Simulation summary

## Ba2Be2SnO6 in R-3m
HSE06 results
calculated energy gap: 4.77 eV